Simulation summary

Task: estimate the ωB97M-V//ωB97X-D3(BJ) result for the gas-phase dissociation MgBr(OH)⁻ → Mg(OH) + Br⁻ (remark: not checked against measurements).
Answer: fragmentation energy at 0 K 1.57 eV

Q: What does LAK give for the strontium rhodium germanide SrRh2Ge2 (#139) (cell and coordinates from the r²SCAN meta-GGA)?
A: The specific Sharvin conductance, (001) plane is 0.402 ×10¹⁵ S/m², the specific Sharvin conductance, (100) plane is 0.319 ×10¹⁵ S/m², the specific Sharvin conductance, (110) plane is 0.318 ×10¹⁵ S/m², the specific Sharvin conductance, (101) plane is 0.345 ×10¹⁵ S/m² and the specific Sharvin conductance, (111) plane is 0.326 ×10¹⁵ S/m².

Task: estimate the PBEsol ΔSCF on r2SCAN+rVV10 geometries result for an N atom (in a molecule with no bond to the surface; bonded to 2 C and Zr; one of 4 alike) of intact adsorbed Zr(NMe2)4 on am-SiO2 with a surface concentration of 4.1 Si-CH3 moieties per nm² (adsorption density 0.69 nm⁻²) (remark: its lab check passed, but had no case like this; one small patch, and a learned potential made the glass).
Answer: N 1s XPS binding energy referred to the vacuum level of the surface before adsorption and calibrated to a single measured peak 402.30 eV

Q: What does DFT (r2SCAN) give for Fe substituting for Ga at the (110) antiphase boundary in gallium arsenide GaAs (#216) (translated along the interface relative to the ideal geometry, total charge 0) (remark: not checked against measurements; an electronic state is unsure; a structure wasn't relaxed in its final electronic state)?
A: The segregation energy at the site closest to the fault plane (negative = bound) is 0.189 eV and the E_seg at the most stable site near the fault, negative for binding is -0.072 eV.

Task: estimate the DFT (PBEsol) result for a pseudomorphic Ta film on Zr(0001) (remark: the same calculation in r2SCAN+rVV10 missed its lab check on wetting; a layer relaxed to another structure in this method).
Answer: formation energy per atom of monolayer 1 relative to the unstrained bulk metal (negative = wetting) 1.01 eV, ΔEf (ML 2) per atom vs. unstrained bulk metal 0.13 eV, ΔEf (ML 3) per atom vs. unstrained bulk metal 0.31 eV, change in surface energy on adding the first monolayer, relative to the bulk metal 1.83 J/m², Eb per atom at 1 ML vs. free atoms (positive = bound) 7.93 eV and energy of the substrate-capped first monolayer relative to the uncapped overlayer, per film atom -0.55 eV

Task: estimate the DFT (r2SCAN) result for interstitial O at the coincidence interface of tetragonal MoSi2(110) with TiN(001) (A = 1.06 nm² per solute, coincidence lattice of 6:12 surface meshes, azimuthal rotation 1.7°, TiN strained by 2.7% and -3.8%) (remark: this method missed its lab check; an idealized interface, with no sites tried inside the TiN).
Answer: Rice-Wang change in cleavage work per impurity atom (negative when embrittling), impurity left on the TiN side of the cleaved interface -0.86 eV and change in work of separation per unit area, solute on the TiN fracture surface -0.13 J/m²

Task: estimate the DFT (r2SCAN) result for the polar Pca2₁ phase of Hf0.5Zr0.5O2 with 6.25 cat.% Ge (biaxially strained (-2%) (001) film, single Hf15Zr15Ge2O64 SQS, coherent polarization reversal by exchange of the polar and nonpolar spacer layers) (remark: not checked against measurements).
Answer: polarisation switching barrier 40.4 meV per formula unit, energy of the switched state referenced to the as-built state, dopants staying on the same sites 0.4 meV per formula unit and spontaneous polarisation along c, taken as half the switched charge 49.9 μC/cm2

Q: What does DFT (r2SCAN) give for Cl substituting for Si at the coincidence interface of Si-terminated NiSi2(111) with Ti-terminated TiN(111) (A = 0.88 nm² per solute, coincidence lattice of 7:12 surface meshes, azimuthal rotation 10.9°, TiN strained by -2.8% and -2.8%) (remark: this method missed its lab check; an idealized interface, with no sites tried inside the TiN; the conductor would break within itself first)?
A: The Rice-Wang change in cleavage work per impurity atom (negative when embrittling), impurity left on the NiSi2 side of the cleaved interface is -1.54 eV and the change in work of separation per unit area, solute on the NiSi2 fracture surface is -0.28 J/m².

Task: estimate the DFT (r2SCAN) result for H_i near the Si3N4/Al0.25Ga0.75N interfaces (polar faces of Al0.25Ga0.75N) (1.4 Å into the amorphous Si3N4 from interface 1, the metal face, (0001), of Al0.25Ga0.75N against Si3N4, bonded to 1 N at charge +1, bonded to 1 Si at charge -1, Fermi level at the VBM of Al0.25Ga0.75N, against H2 molecules) (remark: one site in one model; not checked against measurements).
Answer: E_f (q = +1) -2.21 eV

Task: estimate the ωB97M-V//PBE0-D3(BJ) result for gaseous Ru(C6H6)(chd) (chd: 1,3-cyclohexadiene).
Answer: ground-state 2S+1 1

Task: estimate the r2SCAN-D4//ωB97X-D3(BJ) result for the gas-phase ion-pair formation e⁻ + IrCp(chd) → Ir(chd)⁺ + Cp⁻ + e⁻ (chd: 1,3-cyclohexadiene) (remark: not checked against measurements).
Answer: 0 K thermochemical threshold energy 9.69 eV

Task: estimate the RPBE-D3//r2SCAN+rVV10 result for Ti(OMe)4 adsorbed on fluorinated α-Al2O3(0001), with 15.3 bridging F per nm² (molecular adsorption, coverage 0.73 nm⁻²) (remark: not checked against measurements; counts from the monomer, though the vapour can be largely dimers).
Answer: adsorption energy (negative if bound) -0.53 eV

Q: What does RPBE//rev-vdW-DF2 give for dissociation of adsorbed SiHI2 into SiI2* and H* on Si-terminated t-WSi2(112) (tetragonal) (remark: not checked against measurements; a pose with a barely broken bond is lower)?
A: The surface reaction energy ΔE, each adsorbate in its own cell is -0.28 eV.

Task: estimate the RPBE + a Boltzmann size-effect model result for hexagonal ReB2 (grain-boundary-free, perfectly rough surfaces (p = 0), orientationally averaged) (remark: not checked against measurements; its bulk resistivity comes from a calculation that missed its lab check).
Answer: resistivity of a 5 nm wide square wire at 295 K 38.9 μΩ·cm, resistivity of a 10 nm wide square wire at 295 K 24.2 μΩ·cm, resistivity of a 20 nm wide square wire at 295 K 16.8 μΩ·cm and resistivity of a 50 nm wide square wire at 295 K 12.4 μΩ·cm

Q: What does DFT (PBEsol) give for the band of the symmetric C-H stretch of CH2 bonded to C and S (one mode per cell) at the reacting site after the step EtSH → SEt* + H* (EtSH dissociates at a bond to H) on bare Co(0001) (0.8 nm² cell) (remark: the product may have lower forms)?
A: The bond length averaged over the stretching bonds is 1.103 Å.

Q: What does DFT (r2SCAN) give for zinc blende Al0.67Sc0.33N with Lu on 16.7% of the cation sites (stress-free, one quasi-random Al24Sc16Lu8N48 cell) (remark: not checked against measurements)?
A: The energy relative to the wurtzite-type (B4) structure is 150.1 meV per formula unit.

Q: What does transition-state theory on optB88-vdW//r2SCAN+rVV10 give for the reaction Si-H* + RuCp2 → Si-Ru(C5H5)* + CpH (RuCp2 = bis(cyclopentadienyl)ruthenium) on 4H-SiC(0001) with 1 ML of H (one atop each surface Si) (surface cell area 0.98 nm², p = 10 Pa) (remark: r2SCAN+rVV10 missed its lab check on sticking probabilities; a higher saddle may lie on the way; on the hexagonally stacked one of this polytype's two terraces)?
A: The log10 of the net rate per site in s⁻¹ at 150 °C, ignoring competing reactions is -28.8, the log10 of the net rate per site in s⁻¹ at 250 °C, ignoring competing reactions is -23.1, the log10 of the net rate per site in s⁻¹ at 350 °C, ignoring competing reactions is -19.3 and the log10 of the net rate per site in s⁻¹ at 450 °C, ignoring competing reactions is -16.4.

Task: estimate the DFT (r2SCAN) result for an O atom (bonded to 3 In and 1 Ga; to 2 In and 1 Ga without the defect; 2.56 Å from the defect) at interstitial H (charge -1; as a hydroxyl; nearest metals Ga at 2.4 Å, In at 2.6 Å, In at 2.7 Å, In at 3.2 Å and In at 3.2 Å) in amorphous In-Ga-Zn oxide (In:Ga:Zn = 2:2:1) (remark: not checked against measurements; a learned potential made the glass; metals trap two of the electrons, and in HSE06 such forms are almost never as stable as charge +1; includes a lasting rearrangement of the glass; without the cell's charged background, about 0.2 eV higher per unit of positive charge; with the core hole its sign may differ).
Answer: initial-state O 1s binding energy relative to the average for oxygen in the defect-free film -0.42 eV and initial-state O 1s core-level shift (CLS) from the same atom's binding energy in the pristine structure -0.24 eV

Task: estimate the ωB97M-V//ωB97X-D3(BJ) result for the gas-phase dissociation SeEtCl⁻ → SeEt + Cl⁻ (remark: not checked against measurements).
Answer: fragmentation energy at 0 K 0.54 eV

Q: What does RPBE give for Al self-diffusion along the Σ5 (210)[001] symmetrical tilt grain boundary in face-centred cubic Al (remark: the same calculation in r2SCAN missed its lab check)?
A: The diffusion activation energy along [001], including any defect formation is 0.49 eV and the diffusion activation energy along [1-20], including any defect formation is 0.64 eV.

Q: What does r2SCAN+rVV10 give for AlMe3 adsorbed on AlN(0001), with OH on three in four of the top Al atoms and H2O on the rest (coverage 1.00 per nm², intact) (remark: the slab has an unscreened polarization field; the surface is metastable, as it has a lower form)?
A: The shortest Al_ads–O_surf bond distance is 1.93 Å and the largest Al-C bond length change upon adsorption is 0.044 Å.

Q: What does DD-r2SCAN give for Y on La's site in hexagonal La2O3 (P-3m1) (net spin 1 μB at charge +1 and 0 μB at charge 0) (remark: such values missed their lab check)?
A: The effective phonon energy at charge +1, +1/0 configuration coordinate is 22 meV, the reorganization energy in charge state 0, from the optimized geometry of charge state +1 is 1.15 eV, the S (q = 0, from the q = +1 geometry) is 42, the effective phonon energy at charge 0, +1/0 configuration coordinate is 23 meV and the free-to-bound emission linewidth at 0 K (electron capture in charge state +1) is 0.46 eV.

Q: What does rev-vdW-DF2 give for TiCl4 (P21/c) (remark: not checked against measurements; has imaginary modes)?
A: The Gibbs free energy of formation at 200 °C from solid Ti and Cl2 gas at 1 bar (harmonic approximation) is -1.461 eV per atom, the Gibbs free energy of formation at 300 °C from solid Ti and Cl2 gas at 1 bar (harmonic approximation) is -1.407 eV per atom and the Gibbs free energy of formation at 400 °C from solid Ti and Cl2 gas at 1 bar (harmonic approximation) is -1.354 eV per atom.

Q: What does r2SCAN-D4/SMD//B3LYP-D4 give for the aqueous Si(OH)2F-H + HF reaction (Si-H cleavage) (plus 3 explicit H2O, etchant conc. 1 M, proceeding associatively) (remark: this method missed its lab check)?
A: The G(reactant complex) − G(separated reactants) at 25 °C is 10.3 kJ/mol, the Gibbs energy change at 25 °C on going from the separated reactants to transition state 1 (Si-F formation accompanied by 2 H transfers) is 26.1 kJ/mol, the Gibbs energy of the addition intermediate at 25 °C measured from the isolated reactants is 13.5 kJ/mol, the Gibbs energy change from the separated reactants to transition state 2 (Si–H bond scission accompanied by hydrogen transfer) at 25 °C is 50.1 kJ/mol and the Gibbs free energy change from the separated reactants to the product complex at 25 °C is -87.6 kJ/mol.

Task: estimate the r2SCAN+rVV10 result for Mo(CO)6 adsorbed on bare cubic TaN(100), distorted (1.54 nm² cell) (remark: a structure isn't fully relaxed; the ideal slab's distortion is peculiar to this cell).
Answer: nearest-neighbour distance from the molecule's C to surface Ta 2.07 Å, nearest-neighbour distance from the molecule's O to surface Ta 2.12 Å, largest Mo-C bond stretch on adsorption 12 % and net QTAIM (Bader) charge of the adsorbed species -2.83 e

Task: estimate the transition-state theory on r2SCAN+rVV10 (no better than guessing on published processes) result for the initial uptake of MoCl5 after the inhibitor (dimethylamino)trimethylsilane (100 Pa; a layer with a one-molecule gap in each cell wherever it stays) on bare Mo(110) versus amorphous TiO2 with 4.1 OH per nm² (precursor at 10 Pa) (remark: this method missed its lab check on sticking probabilities; first steps on ideal surfaces, not a film's selectivity; one patch of a glass that a learned potential made; this approach missed its lab check on selectivity; uptake on Mo(110) may be too high; uptake on TiO2 is rough).
Answer: log10 of the uptake rate ratio of Mo(110) to TiO2 at 250 °C 0.0, log10 of the uptake rate ratio of Mo(110) to TiO2 at 400 °C 0.2 and log10 of the uptake rate ratio of Mo(110) to TiO2 at 550 °C 0.8

Task: estimate the DFT (PBEsol) result for Mo (#229) (under [111] uniaxial tensile stress) (remark: past the first instability in r2SCAN).
Answer: true stress in tension at 22.5% strain 32.0 GPa, true stress in tension at 25% strain 31.4 GPa and true stress in tension at 27.5% strain 30.7 GPa

Task: estimate the transition-state theory on optB88-vdW//r2SCAN+rVV10 result for HfCl4 adsorbed on a full inhibitor layer of methanesulfonic acid (bound by MeSO3H + NH2* → CH3SO3* + NH3; 3.4 per nm²), less one molecule per cell, on a-Si3N4 slab terminated by NH2 (4.3 nm⁻²) and NH (4.3 nm⁻²) (lateral cell area: 1.16 nm²) (remark: not checked against measurements; a better pose may have been missed; one patch of a glass that a learned potential made; the slab has a lower form; with estimated vibrations).
Answer: Arrhenius activation energy Ea,des for desorption of the intact molecule, T = 250 °C 1.28 eV, log10 of the rate constant for non-dissociative desorption in s⁻¹ at 150 °C 2.9, log10 of the rate constant for non-dissociative desorption in s⁻¹ at 250 °C 5.8 and log10 of the rate constant for non-dissociative desorption in s⁻¹ at 350 °C 7.8

Q: What does PBEsol + Boltzmann transport with a constant mean free path give for YPdTl intermetallic (#189) (cell and coordinates from the r²SCAN meta-GGA) (remark: the same calculation in r2SCAN missed its lab check; so anisotropic that a polycrystal's value can lie far from the mean)?
A: The apparent carrier concentration from the magnitude of the mean Hall coefficient at 295 K is 4.39 ×10²² cm⁻³ and the Hall mobility μH at 295 K per nanometer of mean free path is 0.827 cm² V⁻¹ s⁻¹.

Task: estimate the transition-state theory on r2SCAN+rVV10 result for H2O adsorbed on a full inhibitor layer of trimethoxy(propyl)silane (bound by Si(nPr)(OMe)3 + H* → SiC5H13O2* + CH4O; 1.6 per nm²) on amorphous Ta2O5 with 4.7×10¹⁴ OH/cm² (lateral cell area: 1.27 nm²) (remark: this method missed its lab check on layers' densities and losses; one patch of a glass that a learned potential made; the slab has a lower form).
Answer: Arrhenius activation energy Ea,des for desorption of the intact molecule, T = 250 °C 0.45 eV, log10 of the prefactor of molecular desorption in s⁻¹ at 250 °C 15.5, log10 of the rate constant for non-dissociative desorption in s⁻¹ at 150 °C 10.1, log10 of the rate constant for non-dissociative desorption in s⁻¹ at 250 °C 11.2, log10 of the rate constant for non-dissociative desorption in s⁻¹ at 350 °C 11.9 and log10 of the rate constant for non-dissociative desorption in s⁻¹ at 450 °C 12.3

Q: What does ωB97M-V//ωB97X-D3(BJ) give for gaseous Rh(NH3)⁺ (cation of: amminerhodium)?
A: The 2S+1 (ground state) is 3.

Task: estimate the ωB97X-D3(BJ) result for gaseous GeCl2(OMe)⁻ (singlet, anion of: dichloro(methoxo)germanium).
Answer: Hirshfeld partial charge on germanium 0.11 e, Hirshfeld charge per Cl atom -0.37 e and Hirshfeld charge on the methoxy ligand -0.36 e